Simulation summary

Task: estimate the r2SCAN+U result for copper orthoborate (space group #14).
Answer: ρ_calc 4.94 g/cm^3